Computed values

Fe on Ga's site next to a vacancy of Ga in wurtzite GaN (P63mc) (charge -2, spin 3, about C1 symmetry, nucleus: N with 1 Fe at 1.84 Å and 2 Ga at 1.86 to 1.87 Å, 1.84 Å from the atom with the most spin) was studied in r2SCAN on HSE06 geometries, where its integrated spin magnetization in the atom's Voronoi volume equals 0.368 electrons.
The Va_{O}-Zr_{Si} complex in α-quartz silicon dioxide (charge -1, spin 1/2, about C1 symmetry, nucleus: Si with 4 O at 1.58 to 1.63 Å, 3.27 Å from the atom with the most spin) was studied in HSE, where its integrated spin magnetization in the atom's Voronoi volume equals 0.007 electrons, its s contribution to the site's PAW-sphere spin magnetisation equals 0.002 electrons, its p-projected spin magnetization within the atom's PAW sphere equals 0.002 electrons and its d-projected spin magnetization within the atom's PAW sphere equals 0.001 electrons.
The Va_{C}-F_{C} complex in 4H-carborundum (4H polytype, charge +2, spin 1/2, on the quasi-cubic site of C and the quasi-cubic site of C, about C1 symmetry, nucleus: Si with 3 C at 1.86 to 1.91 Å and 1 Si at 2.60 Å, 3.2 Å from the atom with the most spin) was studied in PBEsol on HSE06 geometries, where its integrated spin magnetization in the atom's Voronoi volume equals 0.165 electrons.
Within DD-PBE0 on HSE06 geometries, a vacancy of Si next to a vacancy of Si in diamond cubic Si (Fd-3m) (charge +1, spin 1/2, about C2h symmetry, nucleus: Si with 3 Si at 2.36 to 2.44 Å, 3.7 Å from the atom with the most spin, mean of 4 alike) (remark: the ground state is unsure; not the lowest state that a search found) is found to have an integrated spin magnetization in the atom's Voronoi volume of 0.014 electrons.
Fe on Sn's site in rutile SnO2 (P42/mnm) (charge +1, spin 3/2, about D2h symmetry, nucleus: Sn with 6 O at 2.06 to 2.08 Å, 5.74 Å from the atom with the most spin, mean of 8 alike) was studied in r2SCAN on HSE06 geometries (remark: the ground state is unsure), where its integrated spin magnetization in the atom's Voronoi volume equals 0.000 electrons.
A vacancy of P in zinc-blende GaP (F-43m) (charge -2, spin 1/2, about C2 symmetry, nucleus: Ga with 3 P at 2.41 to 2.57 Å and 1 Ga at 2.84 Å, with the most spin, mean of 2 alike) was studied in DD-PBE0 on HSE06 geometries (remark: this charge is never the stable one), where its integrated spin magnetization in the atom's Voronoi volume equals 0.151 electrons.
Within r2SCAN on HSE06 geometries, O on N's site next to a vacancy of N in Si2N2O (Cmc21) (charge -1, spin 1/2, about C1 symmetry, nucleus: Si with 1 O at 1.64 Å and 3 N at 1.69 to 1.75 Å, 3.31 Å from the atom with the most spin) is found to have an integrated spin magnetization in the atom's Voronoi volume of 0.022 electrons.
Within HSE, Va_{P} in zinc blende indium(III) phosphide (charge 0, spin 1/2, about D2d symmetry, nucleus: P with 4 In at 2.55 to 2.57 Å, 2.57 Å from the atom with the most spin, mean of 8 alike) (remark: this charge is never the stable one; a mean over unlike nuclei or directions) is found to have an integrated spin magnetization in the atom's Voronoi volume of 0.040 electrons, a s contribution to the site's PAW-sphere spin magnetisation of 0.004 electrons and a p-projected spin magnetization within the atom's PAW sphere of 0.019 electrons.
Within PBEsol on HSE06 geometries, the H_{i}-F_{O} complex in hafnium zirconate (HfZrO4) (Pc) (polar orthorhombic phase, Hf and Zr in alternate (001) planes, charge -1, spin 1/2, on the O site with 1 Hf and 2 Zr at a mean 2.11 Å, about C1 symmetry, nucleus: Hf with 7 O at 2.04 to 2.25 Å, 3.45 Å from the atom with the most spin) (remark: this charge is never the stable one) is found to have an integrated spin magnetization in the atom's Voronoi volume of 0.007 electrons.
Mn_{Hf} in monoclinic hafnium dioxide (charge -1, spin 2, about C1 symmetry, nucleus: Hf with 7 O at 2.04 to 2.27 Å, 3.3 Å from the atom with the most spin) was studied in r2SCAN on HSE06 geometries, where its integrated spin magnetization in the atom's Voronoi volume equals 0.006 electrons.
Within r2SCAN on HSE06 geometries, the O_{i}-Si_{Ga} complex in beta-gallia (C2/m) (charge 0, spin 1/2, on the Ga site with 4 O at a mean 1.84 Å, about C1 symmetry, nucleus: O with 1 Si at 1.76 Å, 2 Ga at 1.92 to 2.02 Å and 1 O at 2.01 Å, 2.01 Å from the atom with the most spin) (remark: this charge is never the stable one) is found to have an integrated spin magnetization in the atom's Voronoi volume of 0.254 electrons.
Cr_{Ga} in indium gallium zinc oxide (InGaZnO4) (P2/m) (Ga and Zn ordered in rows, charge +2, spin 1/2, about Cs symmetry, nucleus: Cr with 5 O at 1.63 to 2.15 Å, part of the defect and with the most spin) was studied in DD-PBE0 on HSE06 geometries, where its integrated spin magnetization in the atom's Voronoi volume equals 1.032 electrons.
Va_{As} in zinc blende gallium(III) arsenide (F-43m) (charge 0, spin 1/2, about Cs symmetry, nucleus: As with 4 Ga at 2.45 to 2.46 Å, 6.28 Å from the atom with the most spin, mean of 2 alike) was studied in PBEsol on HSE06 geometries (remark: this charge is never the stable one), where its integrated spin magnetization in the atom's Voronoi volume equals 0.018 electrons.
Within r2SCAN on HSE06 geometries, interstitial O in monoclinic ZrO2 (P21/c) (charge +1, spin 1/2, about C1 symmetry, nucleus: O with 1 O at 1.36 Å and 3 Zr at 2.19 to 2.79 Å, part of the defect and with the most spin) (remark: this charge is never the stable one) is found to have an integrated spin magnetization in the atom's Voronoi volume of 0.502 electrons.
Si_{i} in zinc blende SiGe (F-43m) (an ordered alloy, charge -1, spin 1/2, about C1 symmetry, nucleus: Si with 3 Ge at 2.34 to 2.56 Å and 1 Si at 2.46 Å, part of the defect, 2.55 Å from the atom with the most spin) was studied in DD-PBE0 on HSE06 geometries (remark: the state is in doubt; probably depends on the cell's size), where its integrated spin magnetization in the atom's Voronoi volume equals 0.131 electrons.
Within DD-PBE0 on HSE06 geometries, C_{i} in beta-trisilicon tetranitride (charge 0, spin 1, about Cs symmetry, nucleus: Si with 3 N at 1.71 to 1.74 Å and 1 C at 1.86 Å, 2.35 Å from the atom with the most spin) is found to have an integrated spin magnetization in the atom's Voronoi volume of 0.054 electrons.